DFT results

LaCuIrP2 (I-4m2) by GGA-PBEsol => ρλ perpendicular to the c-axis 21.19 10⁻¹⁶ Ω m², ρ_0 × λ (∥ c) 13.28 10⁻¹⁶ Ω m², Poisson's ratio (Voigt–Reuss–Hill average) 0.289, longitudinal sound velocity v_l (polycrystalline) 4.800 km s⁻¹, transverse elastic wave velocity in the polycrystal 2.614 km s⁻¹, θ_D from the mean sound velocity 342.5 K
Ir3Ni (P-6m2) by GGA-PBEsol => ρλ perpendicular to the c-axis 5.392 10⁻¹⁶ Ω m², ρ_0 × λ (∥ c) 4.705 10⁻¹⁶ Ω m²
CaAgGa3 (I-4m2) by GGA-PBEsol => ρλ perpendicular to the c-axis 14.05 10⁻¹⁶ Ω m², ρ_0 × λ (∥ c) 11.48 10⁻¹⁶ Ω m², Poisson's ratio (Voigt–Reuss–Hill average) 0.318, longitudinal sound velocity v_l (polycrystalline) 4.114 km s⁻¹, transverse elastic wave velocity in the polycrystal 2.124 km s⁻¹, θ_D from the mean sound velocity 263.3 K
MgAgZn2 (P4/mmm) by GGA-PBEsol (remark: doubtful) => ρλ perpendicular to the c-axis 7.738 10⁻¹⁶ Ω m²
CaTiGa (P4/nmm) by GGA-PBEsol => ρλ perpendicular to the c-axis 15.00 10⁻¹⁶ Ω m², ρ_0 × λ (∥ c) 56.39 10⁻¹⁶ Ω m², Poisson's ratio (Voigt–Reuss–Hill average) 0.308, longitudinal sound velocity v_l (polycrystalline) 4.591 km s⁻¹, transverse elastic wave velocity in the polycrystal 2.419 km s⁻¹, θ_D from the mean sound velocity 285.8 K
ordered SrAuGe0.5Si0.5 (P4mm) by GGA-PBEsol => ρλ perpendicular to the c-axis 12.85 10⁻¹⁶ Ω m², ρ_0 × λ (∥ c) 51.21 10⁻¹⁶ Ω m², Poisson's ratio (Voigt–Reuss–Hill average) 0.297, longitudinal sound velocity v_l (polycrystalline) 3.283 km s⁻¹, transverse elastic wave velocity in the polycrystal 1.765 km s⁻¹, θ_D from the mean sound velocity 203.7 K
Pt2CdCu (P4mm), same cell size and shape as Pt2AuCu by r²SCAN => ρλ perpendicular to the c-axis 7.343 10⁻¹⁶ Ω m², ρ_0 × λ (∥ c) 11.95 10⁻¹⁶ Ω m²
MgTi2Sn (P4/mmm) by r²SCAN => ρλ perpendicular to the c-axis 10.04 10⁻¹⁶ Ω m², ρ_0 × λ (∥ c) 13.39 10⁻¹⁶ Ω m²
CaCuGe (P-6m2), same cell size and shape as SrCuGe by GGA-PBEsol => ρλ perpendicular to the c-axis 11.52 10⁻¹⁶ Ω m²
MgScIrPt (P4mm) by GGA-PBEsol => ρλ perpendicular to the c-axis 34.11 10⁻¹⁶ Ω m², ρ_0 × λ (∥ c) 19.21 10⁻¹⁶ Ω m², Poisson's ratio (Voigt–Reuss–Hill average) 0.331
Hf4CN (I-4m2) by GGA-PBEsol => ρλ perpendicular to the c-axis 17.07 10⁻¹⁶ Ω m², ρ_0 × λ (∥ c) 15.62 10⁻¹⁶ Ω m², Poisson's ratio (Voigt–Reuss–Hill average) 0.249, longitudinal sound velocity v_l (polycrystalline) 4.986 km s⁻¹, transverse elastic wave velocity in the polycrystal 2.883 km s⁻¹, θ_D from the mean sound velocity 380.4 K
WPtNi2 (I-4m2) by SG4 => ρλ perpendicular to the c-axis 9.134 10⁻¹⁶ Ω m², ρ_0 × λ (∥ c) 29.73 10⁻¹⁶ Ω m²
SrPtAl2Si (I4mm) by GGA-PBEsol => ρλ perpendicular to the c-axis 12.74 10⁻¹⁶ Ω m², ρ_0 × λ (∥ c) 18.35 10⁻¹⁶ Ω m², Poisson's ratio (Voigt–Reuss–Hill average) 0.273, longitudinal sound velocity v_l (polycrystalline) 5.037 km s⁻¹, transverse elastic wave velocity in the polycrystal 2.814 km s⁻¹, θ_D from the mean sound velocity 347.6 K
Zr2PdGe (P4/mmm) by r²SCAN => ρλ perpendicular to the c-axis 8.172 10⁻¹⁶ Ω m², ρ_0 × λ (∥ c) 18.85 10⁻¹⁶ Ω m²
Mg2LaInSi (I4mm) by GGA-PBEsol => ρλ perpendicular to the c-axis 20.91 10⁻¹⁶ Ω m², ρ_0 × λ (∥ c) 10.99 10⁻¹⁶ Ω m², Poisson's ratio (Voigt–Reuss–Hill average) 0.289, longitudinal sound velocity v_l (polycrystalline) 4.578 km s⁻¹, transverse elastic wave velocity in the polycrystal 2.496 km s⁻¹, θ_D from the mean sound velocity 289.9 K
Ta2GaC (R3m) by r²SCAN => ρλ perpendicular to the c-axis 9.705 10⁻¹⁶ Ω m², ρ_0 × λ (∥ c) 43.43 10⁻¹⁶ Ω m²
hcp Hf (P63/mmc) by rMS-RPBEl => ρλ perpendicular to the c-axis 14.93 10⁻¹⁶ Ω m², ρ_0 × λ (∥ c) 11.62 10⁻¹⁶ Ω m²
AuCuCoSn (P3m1) by r²SCAN => ρλ perpendicular to the c-axis 13.22 10⁻¹⁶ Ω m², ρ_0 × λ (∥ c) 18.99 10⁻¹⁶ Ω m²
Ta2V3Nb (R-3m) by GGA-PBEsol => ρλ perpendicular to the c-axis 12.06 10⁻¹⁶ Ω m², ρ_0 × λ (∥ c) 9.082 10⁻¹⁶ Ω m², Poisson's ratio (Voigt–Reuss–Hill average) 0.373, longitudinal sound velocity v_l (polycrystalline) 5.097 km s⁻¹, transverse elastic wave velocity in the polycrystal 2.297 km s⁻¹, θ_D from the mean sound velocity 309.5 K
Y2NiAuC (P4/mmm) by GGA-PBEsol => ρλ perpendicular to the c-axis 15.58 10⁻¹⁶ Ω m², ρ_0 × λ (∥ c) 7.540 10⁻¹⁶ Ω m², Poisson's ratio (Voigt–Reuss–Hill average) 0.306, longitudinal sound velocity v_l (polycrystalline) 4.805 km s⁻¹, transverse elastic wave velocity in the polycrystal 2.542 km s⁻¹, θ_D from the mean sound velocity 324.2 K
BaAu2Cu3 (P6/mmm) by GGA-PBEsol => ρλ perpendicular to the c-axis 17.46 10⁻¹⁶ Ω m², ρ_0 × λ (∥ c) 8.403 10⁻¹⁶ Ω m², Poisson's ratio (Voigt–Reuss–Hill average) 0.343, longitudinal sound velocity v_l (polycrystalline) 3.590 km s⁻¹, transverse elastic wave velocity in the polycrystal 1.754 km s⁻¹, θ_D from the mean sound velocity 221.9 K
RuNiIr (I4mm), on the lattice of RuNiCu by r²SCAN => ρλ perpendicular to the c-axis 4.062 10⁻¹⁶ Ω m², ρ_0 × λ (∥ c) 5.326 10⁻¹⁶ Ω m²
BaCuGe (P-6m2) by GGA-PBEsol => ρλ perpendicular to the c-axis 11.78 10⁻¹⁶ Ω m²
LuCd2 (P6/mmm) by r²SCAN => ρλ perpendicular to the c-axis 12.93 10⁻¹⁶ Ω m², ρ_0 × λ (∥ c) 7.453 10⁻¹⁶ Ω m²